RPBE//r2SCAN+rVV10 gives the reaction Ti(NMe2)4 → C8H23N4Ti* + H* (by C-H scission; Ti(NMe2)4 = tetrakis(dimethylamido)titanium) on pristine Ru(0001) (1.01 nm² cell) (remark: not checked against measurements) a reaction energy (from the separated reactants to the adsorbed products) of 0.14 eV.

HSE06-D3(BJ)//r2SCAN+rVV10 with a ωB97M-V cluster correction gives the etch step (*Ge)2(*GeCl)GeCl + H(g) → (*Ge)(*GeCl)GeHCl + *Ge• (H• breaking the Ge-Ge back bond) on (2×1)-reconstructed Ge(100) carrying one Cl on every dimer atom (1.28 nm² cell) (remark: not checked against measurements; its electronic state is in doubt) a reaction energy (from the separated reactants to the product) of -1.01 eV.

rev-vdW-DF2//r2SCAN+rVV10 gives the reaction O-H* + Ru(EtCp)2 → O-Ru(EtCp)* + EtCpH (Ru(EtCp)2 = bis(ethylcyclopentadienyl)ruthenium) at a full inhibitor layer of acetic acid (bound by AcOH + OH* → C2H3O2* + H2O; 5.7 per nm²), less one molecule per cell, on OH-covered wurtzite CoO(0001) (5.7 bridging OH/nm²) as a model for the native oxide on Co (1.40 nm² cell) (remark: not checked against measurements; this method nearly closes the oxide's gap) a reaction energy (from the separated reactants to the adsorbed products) of 1.05 eV and a reaction energy (from the separated reactants to the separated products) of 1.57 eV.

RPBE//rev-vdW-DF2 gives the elementary step CH3NH2* + * → CH3NH* + H* on RuAl(100) with Al termination (remark: not checked against measurements; the program warned about an electronic state) a reaction energy (each species adsorbed separately) of -0.25 eV.

optB88-vdW//rev-vdW-DF2 predicts that the reaction RhCl(PF3)* → RhCl* + PF3* on Rh(111) precovered with 2.0 CN per nm² (1.01 nm² cell) (remark: this method puts whole depositions too far uphill) has a reaction energy (each species adsorbed separately) of -0.40 eV.

RPBE//rev-vdW-DF2 gives the reaction CH3N(CH2)CCHN(CH2)CH2(a) → CH3N(CH)CCHN(CH2)CH2(a) + H(a) on δ-Ni2Si(100), Ni termination, b < a < c axis convention (remark: not checked against measurements) a reaction energy (each species adsorbed separately) of 0.13 eV.

r2SCAN+rVV10//rev-vdW-DF2 gives cyclo[CH(SiH)CHCHCHCH]* -> (Cp)* + SiH* on Si-terminated NbSi2(10-12) (remark: not checked against measurements) a reaction energy (each species adsorbed separately) of -0.25 eV.

optB88-vdW//rev-vdW-DF2 predicts that the surface reaction BH3(ads) + I(ads) → BH2(ads) + HI(ads) on Mo(110) (remark: not checked against measurements) has a reaction energy (each species adsorbed separately) of 2.27 eV.

rev-vdW-DF2 predicts that the splitting of adsorbed CNH2 into adsorbed CNH and one hydrogen adatom on the silicon-terminated (10-11) plane of hexagonal MoSi2 (remark: not checked against measurements) has a reaction energy (each species adsorbed separately) of -0.31 eV.

HSE06-D3(BJ)//r2SCAN+rVV10 gives the reaction Hthd → thd* + H* (by O-H scission, opening one of the surface's Si-N bonds; Hthd = 2,2,6,6-tetramethyl-3,5-heptanedione (enol)) on NH2/NH-terminated amorphous Si3N4 (4.3 NH2/nm², 4.3 NH/nm²) (2.33 nm² cell) (remark: not checked against measurements; its edge-sharing tetrahedra may be unusually reactive; one patch of a glass that a learned potential made; the slab has a lower form) a reaction energy (from the separated reactants to the adsorbed products) of -0.56 eV.

HSE06-D3(BJ)//r2SCAN+rVV10 with a CCSD(T) cluster correction gives the etch step (*Si)2SiF2 + H(g) → (*Si)SiHF2 + *Si• (H• breaking the Si-Si back bond; once the site has reacted with 1 F2) on (2×1)-reconstructed Si(100) carrying one F on every dimer atom (1.18 nm² cell) (remark: not checked against measurements) a reaction energy (from the separated reactants to the product) of -1.24 eV.

rev-vdW-DF2 predicts that breakdown of AlH(CH3)2 already adsorbed on Al/Sc-terminated Al3Sc(111) into AlH(CH3)* and CH3* (remark: this method puts whole depositions too far uphill) has a reaction energy (each species adsorbed separately) of -0.20 eV.

RPBE//rev-vdW-DF2 gives the reaction CCCC* → CCC* + C* on Al/Ni-terminated NiAl(110) (remark: not checked against measurements) a reaction energy (each species adsorbed separately) of 0.17 eV.

r2SCAN+rVV10 gives the reaction Ge2H6 → GeH3* + GeH3* (opening one of the surface's Si-Ge bonds) on H-covered Si0.5Ge0.5(100)-(2×1) in which both atoms of every dimer carry one H each (1.22 nm² cell) (remark: not checked against measurements; one random arrangement of the alloy) a reaction energy (from the separated reactants to the adsorbed products) of 1.19 eV.

rev-vdW-DF2//r2SCAN+rVV10 gives the reaction N (adatom) + As (top layer) → N (top layer) + As (adatom) (an adatom's exchange into the top layer) on clean InAs(110) surface (1.57 nm² cell) (remark: not checked against measurements) a reaction energy of 0.24 eV and a reaction energy (to the product, at the best site found) of -0.10 eV.

rev-vdW-DF2//r2SCAN+rVV10 predicts that the reaction Mo(cht)(CO)3 → C10H7MoO3* + H* (by C-H scission; Mo(cht)(CO)3 = tricarbonyl(cycloheptatriene)molybdenum) at a full inhibitor layer of trimethoxy(propyl)silane (bound by Si(nPr)(OMe)3 → SiC5H13O2* + CH2O* + ½ H2; 2.0 per nm²) on pristine W(110) (1.48 nm² cell) (remark: not checked against measurements; a product has no bond to the surface, and might desorb; the inhibitors move aside, over an unknown barrier) has a reaction energy (from the separated reactants to the adsorbed products) of -0.34 eV.

optB88-vdW//r2SCAN+rVV10 gives the reaction [C6H13S]* + HfCl4 → Cl* + [C6H13S]HfCl3 at a full inhibitor layer of hexanethiol (bound by HexSH + OH* → C6H13S* + H2O; 4.2 per nm²) on amorphous HfO2 with 6.7 OH per nm² (1.19 nm² cell) (remark: not checked against measurements; in the adsorbed product the ligand only bridges to the surface; one patch of a glass that a learned potential made; other bonds change too) a reaction energy (from the separated reactants to the adsorbed products) of -0.59 eV.

rev-vdW-DF2 gives the reaction CH3CH2CH2* → CH3CHCH2* + H* on Ir(211) (remark: not checked against measurements) a reaction energy (each species adsorbed separately) of -0.74 eV.

HSE06-D3(BJ)//r2SCAN+rVV10 gives the reaction iPrOH → OiPr* + H* (by O-H scission, opening one of the surface's Si-O bonds; iPrOH = isopropanol) on amorphous SiO2 surface with an OH density of 4.1 nm⁻² (1.45 nm² cell) (remark: not checked against measurements; one patch of a glass that a learned potential made; the slab has a lower form) a reaction energy (from the separated reactants to the adsorbed products) of -0.81 eV.

RPBE//rev-vdW-DF2 gives the ALD surface step Al(N(CH3)2)F2* → AlF2* + N(CH3)2* on the Al/Ir-terminated IrAl(110) slab (remark: this method puts whole depositions too far uphill) a reaction energy (each species adsorbed separately) of 0.44 eV.

optB88-vdW//rev-vdW-DF2 predicts that cyclo[CH(SiH)CHCHCHCH](ads) → Cp(ads) + SiH(ads) on the Si-terminated (111) surface of C54-TiSi2 (remark: not checked against measurements; the surface itself rearranges) has a reaction energy (each species adsorbed separately) of -0.12 eV.

RPBE//rev-vdW-DF2 gives the reaction Mo(Cp)* → Mo(cyclo[CCHCHCHCH])* + H* on Mo/N-terminated β-Mo2N(001) (remark: this method puts whole depositions too far uphill) a reaction energy (each species adsorbed separately) of 0.46 eV.

rev-vdW-DF2 predicts that the reaction PtCl2(CO)2* + H* → PtCl(CO)2* + HCl* on Si-terminated PtSi(011) (axes b < a < c) (remark: this method puts whole depositions too far uphill; a pose with a barely broken bond is lower; a bond is so stretched that an adsorbate may be little more than its pieces) has a reaction energy (each species adsorbed separately) of 0.69 eV.

rev-vdW-DF2 gives the elementary step MoOI3* + * → MoOI2* + I* on Mo3Si(110) with Si termination (remark: this method puts whole depositions too far uphill) a reaction energy (each species adsorbed separately) of -0.27 eV.